Computed values

- amorphous phase of HfSiO$_4$, reaction Si-O + H2S → Si-SH + H-O of one molecule with one Si-O bond, a single Si–O bond of 1.63 Å picked for a low-lying TS, where the attacked Si has 4 O neighbours and the leaving O has 1 Si and 1 Hf, inclined at 121° to the bond, at the TS: r²SCAN+rVV10 (remark: a learned potential made the glass; other bonds change too; the highest of 2 saddles) q$_{Bader}$(attacked Si) 3.08 e, Bader effective charge of the departing O atom -1.30 e, partial charge (Bader) on the molecule's S -0.70 e, net atomic charge of the transferred H from Bader analysis 0.66 e
- amorphous W$_{64}$B$_{20}$N$_{16}$ with one added La atom, relaxed from the largest voids, site-averaged: r2SCAN (remark: not checked against measurements; a learned potential made the glass) E$_{sol}$ (ref. bulk La) 0.34 eV